Calculated properties

## melt-quenched amorphous InGaZnO4 (quench rate 270 K/ps), Zn atom (neighbours O at 1.88, 1.94 and 2.11 Å; H at 1.67 Å; nearest metal In at 2.98 Å; 1.67 Å from the defect) at interstitial H (charge -1; as H on metal; nearest metals Zn at 1.7 Å, In at 1.8 Å, Ga at 3.0 Å, Zn at 3.0 Å and Ga at 3.5 Å)
r2SCAN results
remark: not checked against measurements; a learned potential made the glass; usually not the lowest form at this charge; without the cell's charged background, about 0.2 eV higher per unit of positive charge; with the core hole its sign may differ
Zn 1s XPS binding energy shift (initial-state approximation) referenced to the mean of all Zn sites in the defect-free film: 0.22 eV
initial-state Zn 1s core-level shift (CLS) from the same atom's binding energy in the pristine structure: 0.22 eV